Q: What does r²SCAN-D4/SMD//B3LYP-D4 with no outer waters give for the aqueous conversion of [Cu(C3H3O4)(H2O)4]⁺ (square pyramidal, doublet, ligand bound by 1 carboxyl O, protonated at carboxyl O) to [Cu(C3H3O4)(H2O)5]⁺ (octahedral, doublet, ligand bound by 1 carboxyl O, protonated at carboxyl O) (balanced by liquid water; ligand, in any protonation state: malonate) (remark: not checked against measurements)?
A: The standard Gibbs energy change at 25 °C is 4.6 kJ/mol.

Task: estimate the transition-state theory on RPBE//r²SCAN+rVV10 result for the reaction GeH4(g) → GeH3* + H* (dissociative adsorption) at the two atoms of one dimer (bare Si and bare Si) on clean Si(001)-2×1, strained by −1.5% in its plane (2.29 nm² cell) (remark: r2SCAN+rVV10 missed its lab check on barriers).
Answer: log10 of the rate of crossing the barrier in s⁻¹ (from the gas at 1 Torr, per free site, 400 °C) -0.2, log10 of the rate of crossing the barrier in s⁻¹ (from the gas at 1 Torr, per free site, 600 °C) 0.5, log10 of the rate of crossing the barrier in s⁻¹ (from the gas at 1 Torr, per free site, 800 °C) 1.1 and log10 of the rate of crossing the barrier in s⁻¹ (from the gas at 1 Torr, per free site, 1000 °C) 1.4

Task: estimate the DFT (LDA) result for the SnS-type phase of monolayer SnS (strained by +4% along zigzag and clamped along armchair, atoms relaxed from a polar structure) (remark: not checked against measurements; the polar form is unstable; another form is lower than the polar one).
Answer: lattice constant along the armchair axis 4.028 Å, lattice constant along the zigzag axis 4.161 Å, thickness between its outer atomic planes 2.76 Å, polar displacement of the metals along the armchair axis 0.155 Å, in-plane 2D polarization 136 pC/m and effective charge of a metal atom over its polar displacement 4.6 e

Task: estimate the rev-vdW-DF2 result for the carbon-depositing step CH3N(C)CH2CH2N* → CH3NCH2CH2N* + C* on mixed aluminum/nickel-terminated NiAl(110).
Answer: C-N distance in the transition state (breaking bond) 2.09 Å, magnitude of the transition state's imaginary frequency (rigid slab) 231 cm-1, net Bader charge on the adsorbate in the transition state -3.18 e and zero-point correction to the forward barrier -0.06 eV

Q: What does DFT-r2SCAN give for an O atom (bonded to 1 In and 2 Zn; 2.75 Å from the defect) at interstitial H (charge -1; as H on metal; nearest metals Zn at 1.6 Å, Zn at 2.0 Å, In at 2.7 Å, Ga at 2.8 Å and Zn at 3.1 Å) in amorphous InGaZnO4 (cooled at 270 K/ps) (remark: such values missed their lab check; a learned potential made the glass; usually not the lowest form at this charge; includes a lasting rearrangement of the glass)?
A: The quadrupole coupling C_Q of ¹⁷O is 3.34 MHz and the field-gradient asymmetry η is 0.77.

Task: estimate the transition-state theory on optB88-vdW//r²SCAN+rVV10 result for the reaction O-[C3H9Si]* + Ru(dmpd)2 → O-Ru(dmpd)* + [C3H9Si]dmpd (Ru(dmpd)2 = bis(2,4-dimethylpentadienyl)ruthenium) at a full inhibitor layer of (dimethylamino)trimethylsilane (bound by SiMe3(NMe2) + H* → SiC3H9* + C2H7N; 2.8 per nm²) on a-SiO2 slab with 4.1 surface OH per nm² (surface cell area 1.45 nm², p = 10 Pa) (remark: not checked against measurements; from a constrained structure, not a true saddle; one patch of a glass that a learned potential made; the final products' energy is unknown; the slab has a lower form; with estimated vibrations).
Answer: log10 of the net rate per site in s⁻¹, ignoring competing reactions (150 °C) -47.9, log10 of the net rate per site in s⁻¹, ignoring competing reactions (250 °C) -39.1 and log10 of the net rate per site in s⁻¹, ignoring competing reactions (350 °C) -33.0

Q: What does DFT-r2SCAN give for a vacant O site (Va_{O}) in sinoite (Si2N2O) (ground-state configuration in each charge state) (remark: not checked against measurements)?
A: The relaxation volume (charge -1, Fermi level at the valence band top) is -4.3 Å³ and the relaxation volume (charge -1, Fermi level at the conduction band bottom) is -14.9 Å³.

Task: estimate the r²SCAN on HSE06 geometries result for In incorporated on the Hf sublattice (In_{Hf}) in m-HfO2 (charge 0, spin 1/2, about C1 symmetry, nucleus: O with 3 Hf at 2.09 to 2.15 Å and 1 O at 2.33 Å, 2.33 Å from the atom with the most spin) (remark: a lower, rearranged state exists; in a test radical the isotropic part was over 25% off the all-electron value).
Answer: isotropic ¹⁷O hyperfine coupling a -58.0 MHz and axial ¹⁷O hyperfine coupling b (A∥ = a + 2b) -49.5 MHz

Q: What does rev-vdW-DF2 give for the dissociation of adsorbed CH3C(CH)CHC(CH2)CH3 into adsorbed CH3C(C)CHC(CH2)CH3 and H on Ru(0001) (remark: this method missed its lab check)?
A: The activation barrier from the adsorbed reactant is 0.18 eV.

Task: estimate the LAK on r²SCAN geometries result for a Zn atom (neighbours O at 1.91, 1.95, 1.97 and 2.06 Å; H at 1.76 Å; nearest metal Ga at 3.08 Å; 1.76 Å from the defect) at interstitial H (charge 0; as H on metal; nearest metals Zn at 1.7 Å, Zn at 1.8 Å, Ga at 3.1 Å, Ga at 3.2 Å and Zn at 3.7 Å) in a-InGaZnO (In:Ga:Zn = 1:1:4) (remark: a learned potential made the glass; the structure isn't a minimum in HSE06; the isotropic part lacks core polarization; this form is never the stable one in HSE06).
Answer: isotropic ⁶⁷Zn hyperfine coupling -61.4 MHz, principal ⁶⁷Zn hyperfine value (smallest in size) -49.0 MHz, principal ⁶⁷Zn hyperfine value (middle in size) -52.0 MHz and principal ⁶⁷Zn hyperfine value (largest in size) -83.2 MHz

Task: estimate the harmonic transition-state theory on r²SCAN+rVV10//rev-vdW-DF2 result for Al(CH3)F(a) → AlF(a) + CH3(a) on the molybdenum (321) surface (remark: the same calculation in rev-vdW-DF2 missed its lab check on barriers).
Answer: log10 of the forward rate constant in s⁻¹ (200 °C) 12.2, log10 of the forward rate constant in s⁻¹ (300 °C) 12.3, log10 of the forward rate constant in s⁻¹ (400 °C) 12.3 and log10 of the backward rate constant in s⁻¹ (300 °C, per site at unit coverages) 6.6

Task: estimate the transition-state theory on optB88-vdW//r²SCAN+rVV10 result for the reaction OH* + EtOH → OEt* + H2O (EtOH = ethanol) on β-phase Si3N4(0001) covered by 6.0 OH and 6.0 NH per nm² (surface cell area 1.50 nm², p = 10 Pa) (remark: not checked against measurements; the slab has a lower form).
Answer: Arrhenius activation energy of desorption of the gaseous product (250 °C) 0.40 eV and log10 of the rate constant of desorption of the gaseous product in s⁻¹ (250 °C) 12.7